Computed values

compound & symmetry & method & remark & E_mix (ref. CoGe and CoSi, both C2/m) [meV per atom] \\
\hline
Co₄SiGe₃ & #8 & DFT-LDA & doubtful: it includes the strain energy of another functional's geometry & 17.20 \\